Compound & System & Method & Remark & Result \\
\hline
β-Si₃N₄(0001) (6.0 NH₂/nm², 6.0 NH/nm²) & N atom (in a molecule with no bond to the surface; bonded to 2 C and Zr; accepting an H bond from N; one of 3 alike) of intact adsorbed ZrCp(NMe2)3, surface coverage 0.67 nm⁻² & r²SCAN+rVV10 & - & d(N–C) 1.45 angstrom; d(N–Zr) 2.07 angstrom; hydrogen-bond distance to the H of the donor N–H group 2.31 angstrom; height along the surface normal, measured from the adsorbate-free slab's topmost heavy atom 3.0 angstrom \\
a-InGaZnO₄ with OH coverage of 6.9 nm⁻² & N atom (in C8H20N2OTa; bonded to C and Ta) of the adsorbed product of the step O-Ta(NtBu)(NEt2)2* + H2O → O-Ta(NtBu)(NEt2)(OH)* + HNEt2 (earlier: Ta(NtBu)(NEt2)3 binds at O-H and loses NEt2 as HNEt2), surface coverage 0.86 nm⁻² & r²SCAN+rVV10 & one small patch, and a learned potential made the glass; the surface is metastable, as it has a lower form; the product may have lower forms & d(N–C) 1.43 angstrom; d(N–Ta) 1.79 angstrom; height along the surface normal, measured from the adsorbate-free slab's topmost heavy atom 1.3 angstrom \\